FeGe2 (iron digermanide) in I4/mcm was studied in r2SCAN meta-GGA, where its ΔH_f equals 0.09 eV per atom.
ScMn2Al5 in I4/mmm was studied in DFT (PBEsol), where its ΔH_f equals -0.33 eV per atom.
Mo3CoB3 in Cmcm was studied in r2SCAN meta-GGA, where its ΔH_f equals -0.49 eV per atom.
Within r2SCAN meta-GGA, Ra8HfTi7O24 in I4mm is found to have a ΔH_f of -3.32 eV per atom.
Sr6YCr(BO3)6 in R-3 was studied in HSE06 hybrid DFT, where its ΔH_f equals -2.95 eV per atom.
Within r2SCAN meta-GGA, Mg8IrPd40Sb7 in I4/mmm is found to have a ΔH_f of -0.43 eV per atom.
Ga2SeS in P-3m1 was studied in r2SCAN+rVV10, where its ΔH_f equals -0.71 eV per atom.
Within r2SCAN meta-GGA, ScTcGe2 in Immm is found to have a ΔH_f of -0.61 eV per atom.
La6Ir3Ga in Amm2 was studied in r2SCAN meta-GGA, where its ΔH_f equals -0.62 eV per atom.
Within DFT (PBEsol), Ba4Ni2Zn in P-3m1 is found to have a ΔH_f of -0.09 eV per atom.
Hg2TeCl3 in P21/c was studied in r2SCAN+D4, where its ΔH_f equals -0.70 eV per atom.
Within r2SCAN meta-GGA, WMo7 in R-3m is found to have a ΔH_f of 0.00 eV per atom.
Within r2SCAN meta-GGA, PrNiBi2 in P4/nmm is found to have a ΔH_f of -0.57 eV per atom.
Th2ScGa2 in P4/mbm was studied in r2SCAN meta-GGA, where its ΔH_f equals -0.55 eV per atom.
Within r2SCAN+U, grattarolaite (Fe3O3(PO4)) is found to have a ΔH_f of -1.97 eV per atom.
Within r2SCANh, Tl4PbTe3 in I4/mcm is found to have a ΔH_f of -0.43 eV per atom.
Li24Nb7WO32 in Cm was studied in r2SCAN meta-GGA, where its ΔH_f equals -2.58 eV per atom.
Within r2SCAN meta-GGA, Ga2TeSe2 in I41md is found to have a ΔH_f of -0.62 eV per atom.
Within r2SCAN meta-GGA, CaPdIn5 in P4/mmm is found to have a ΔH_f of -0.46 eV per atom.
Within r2SCAN meta-GGA, NbPd2 in Immm is found to have a ΔH_f of -0.44 eV per atom.
Within r2SCAN meta-GGA, Ca2Rh3Ga9 in C2/c is found to have a ΔH_f of -0.65 eV per atom.
Zr2ZnIn3 in Cmmm was studied in r2SCAN meta-GGA, where its ΔH_f equals -0.40 eV per atom.
ZnGeAsP in Cc was studied in HSE06 hybrid DFT, where its ΔH_f equals -0.25 eV per atom.
Th5C4F in I4/m (no spin) was studied in r2SCAN meta-GGA, where its ΔH_f equals -0.92 eV per atom.
Sc2(HPO3)3 in Pnma was studied in r2SCAN meta-GGA, where its ΔH_f equals -2.35 eV per atom.
Within r2SCAN meta-GGA, Hf2Ni2Si3 in Cmcm is found to have a ΔH_f of -0.76 eV per atom.
Within r2SCAN meta-GGA, Li3Al2VO6 in C2/m is found to have a ΔH_f of -2.80 eV per atom.
Within r2SCAN0, Ca8NiPt7F48 in R-3 is found to have a ΔH_f of -2.69 eV per atom.
Within r2SCAN meta-GGA, Pr7TiNi8Bi8 in F-43m is found to have a ΔH_f of -0.65 eV per atom.
Within r2SCAN meta-GGA, HfZr2Mn8Al in P3m1 is found to have a ΔH_f of -0.16 eV per atom.
Within r2SCAN meta-GGA, HeV54 in P-4m2 (no spin) is found to have a ΔH_f of 0.06 eV per atom.
Within r2SCAN+rVV10, cubic ruthenium ditelluride is found to have a ΔH_f of -0.41 eV per atom. When it is measured, the formation enthalpy is -179 kJ/mol (pyrite type, 298 K).